A surface O atom (bonded to 3 Al, and to In of the adsorbate; 1.8 Å below the adsorbate-free surface's top heavy atom) beside intact adsorbed InCl3 on amorphous Al2O3 surface with OH at an areal density of 7.2 nm⁻² (coverage 0.90 per nm²) was studied in r2SCAN on r2SCAN+rVV10 geometries (remark: one small patch, and a learned potential made the glass; the surface is metastable, as it has a lower form; a bond of the surface opens), where its Bader effective charge of oxygen in the ground state equals -1.60 e and its Bader atomic charge q(O) in the core-hole final state, hole charge counted equals -0.94 e.